{"formula": "La3CuHfS7", "sg": "P63", "xc": "DFT (PBEsol)", "volume [Å³ per atom]": 23}